First-principles data

| Compound | System | Method | Remark | Transition-state energy (relative to the separated reactants) [eV] | Largest barrier from a minimum on the path itself [eV] | Reaction energy (from the separated reactants to the adsorbed products) [eV] | Reaction energy (from the separated reactants to the separated products) [eV] | Desorption energy of the gaseous product [eV] |
|---|---|---|---|---|---|---|---|---|
| a-SiO₂ (4.1 OH/nm²) | reaction C5H13O2Si* + H2 → C5H14O2Si + H* at a full inhibitor layer of trimethoxy(propyl)silane (bound by Si(nPr)(OMe)3 + H* → SiC5H13O2* + CH4O; 2.8 per nm²), 1.45 nm² cell | rev-vdW-DF2//r²SCAN+rVV10 | r2SCAN+rVV10 missed its lab check on layers' densities and losses; one patch of a glass that a learned potential made; the slab has a lower form | 2.50 | 2.47 | 1.53 | 1.87 | 0.34 |